{"formula": "Sn3GeSi2N8", "sg": "No. 6", "case": "+1.5% equibiaxial strain in (100), other strain components zero", "xc": "PBEsol", "strain energy per atom [meV/atom]": 5.862, "mean in-plane normal stress in the tension-positive convention [GPa]": 4.776}
{"formula": "SnGeO4", "sg": "I-4m2", "case": "+2.4% uniaxial strain along [001]", "xc": "PBE", "strain energy per atom [meV/atom]": 2.858, "uniaxial tensile stress (negative in compression) [GPa]": 3.146}
{"formula": "ferruccite (NaBF4)", "case": "biaxial ε_∥ = +1%, (100) plane", "xc": "RPBE", "strain energy per atom [meV/atom]": 0.407, "mean in-plane normal stress in the tension-positive convention [GPa]": 0.458}
{"formula": "TiSiC2", "sg": "No. 186", "case": "ε_[0001] = -1.5%, uniaxial", "xc": "PET-OMat-S (machine-learned potential)", "strain energy per atom [meV/atom]": 2.469, "uniaxial tensile stress (negative in compression) [GPa]": -4.488}
{"formula": "marcasite FeS2", "case": "+3% equibiaxial strain in (001), other strain components zero", "xc": "PET-OMat-S (machine-learned potential)", "strain energy per atom [meV/atom]": 24.07, "mean in-plane normal stress in the tension-positive convention [GPa]": 8.582}
{"formula": "WCrN", "sg": "No. 129", "case": "ε_[110] = -1%, uniaxial", "xc": "PET-OMat-S (machine-learned potential)", "strain energy per atom [meV/atom]": 2.200, "uniaxial tensile stress (negative in compression) [GPa]": -6.712}
{"formula": "Cu2ZnSnSTe3", "sg": "No. 1", "case": "uniaxial [001] strain of -3.6%, laterally clamped", "xc": "PBEsol", "strain energy per atom [meV/atom]": 10.56, "uniaxial tensile stress (negative in compression) [GPa]": -3.645}
{"formula": "Ge3Si3N8", "sg": "No. 6", "case": "ε_[010] = -1.5%, uniaxial", "xc": "PBEsol", "strain energy per atom [meV/atom]": 3.725, "uniaxial tensile stress (negative in compression) [GPa]": -6.880}
{"formula": "In2GaPSb2", "sg": "No. 119", "case": "uniaxial [001] strain of +2%, laterally clamped", "xc": "revTPSS", "strain energy per atom [meV/atom]": 2.126, "uniaxial tensile stress (negative in compression) [GPa]": 1.465}
{"formula": "SnSi7", "sg": "No. 215", "case": "biaxial ε_∥ = -0.5%, (001) plane", "xc": "optB88-vdW", "strain energy per atom [meV/atom]": 0.511, "mean in-plane normal stress in the tension-positive convention [GPa]": -0.749}
{"formula": "MgZnO2", "sg": "No. 166", "case": "biaxial ε_∥ = -0.5%, (0001) plane", "xc": "MACE-MPA-0 (machine-learned potential)", "strain energy per atom [meV/atom]": 0.513, "mean in-plane normal stress in the tension-positive convention [GPa]": -1.689}
{"formula": "NbAs", "sg": "No. 109", "case": "ε_[001] = +1.2%, uniaxial", "xc": "SevenNet-l3i5 (machine-learned potential)", "strain energy per atom [meV/atom]": 0.907, "uniaxial tensile stress (negative in compression) [GPa]": 1.351}
{"formula": "ZrTi5", "sg": "P-6m2", "case": "+1% uniaxial strain along [11-20]", "xc": "EAM (force field)", "strain energy per atom [meV/atom]": 0.458, "uniaxial tensile stress (negative in compression) [GPa]": 0.761}
{"formula": "Ge3Si5", "sg": "Amm2", "case": "+2% biaxial strain in the (100) plane, other dimensions held", "xc": "SevenNet-0 (machine-learned potential)", "strain energy per atom [meV/atom]": 8.928, "mean in-plane normal stress in the tension-positive convention [GPa]": 3.172}
{"formula": "Pt3Ta2Se8", "sg": "No. 55", "case": "biaxial ε_∥ = -2%, (001) plane", "xc": "SevenNet-0+D3(BJ) (machine-learned potential)", "strain energy per atom [meV/atom]": 5.076, "mean in-plane normal stress in the tension-positive convention [GPa]": -2.018}
{"formula": "delta-AuSn", "sg": "P63/mmc", "case": "-4.5% biaxial strain in the (11-20) plane", "xc": "PET-MAD-S 1.6 (machine-learned potential)", "strain energy per atom [meV/atom]": 31.56, "mean in-plane normal stress in the tension-positive convention [GPa]": -5.391}
{"formula": "CuFe7C2", "sg": "No. 123", "case": "biaxial ε_∥ = -0.5%, (001) plane", "xc": "PET-OMat-S (machine-learned potential)", "strain energy per atom [meV/atom]": 0.674, "mean in-plane normal stress in the tension-positive convention [GPa]": -2.030}
{"formula": "NaNbO3", "sg": "No. 38", "case": "ε_[010] = -3%, uniaxial", "xc": "PET-OMat-S (machine-learned potential)", "strain energy per atom [meV/atom]": 6.224, "uniaxial tensile stress (negative in compression) [GPa]": -5.080}
{"formula": "Pd", "sg": "Fm-3m", "case": "-3% biaxial strain in the (110) plane, other dimensions held", "xc": "GFN1-xTB (tight binding)", "strain energy per atom [meV/atom]": 28.65, "mean in-plane normal stress in the tension-positive convention [GPa]": -10.92}
{"formula": "IrNi3Ge2Si2", "sg": "No. 6", "case": "+3% equibiaxial strain in (001), other strain components zero", "xc": "MACE-MPA-0 (machine-learned potential)", "strain energy per atom [meV/atom]": 25.02, "mean in-plane normal stress in the tension-positive convention [GPa]": 9.052}
{"formula": "In3GaP2As2", "sg": "No. 8", "case": "+2% equibiaxial strain in (001), other strain components zero", "xc": "PBE", "strain energy per atom [meV/atom]": 8.119, "mean in-plane normal stress in the tension-positive convention [GPa]": 2.385}
{"formula": "MnZrO3", "sg": "No. 161", "case": "-3% equibiaxial strain in (0001), other strain components zero", "xc": "rigid-ion Morse (force field)", "strain energy per atom [meV/atom]": 29.62, "mean in-plane normal stress in the tension-positive convention [GPa]": -13.66}
{"formula": "rutile TiO2", "sg": "No. 136", "case": "biaxial ε_∥ = +0.75%, (001) plane", "xc": "PBEsol", "strain energy per atom [meV/atom]": 1.085, "mean in-plane normal stress in the tension-positive convention [GPa]": 2.696}
{"formula": "ScAlO3", "sg": "R3c", "case": "-2.4% uniaxial strain along [0001]", "xc": "rigid-ion Morse (force field)", "strain energy per atom [meV/atom]": 4.654, "uniaxial tensile stress (negative in compression) [GPa]": -6.179}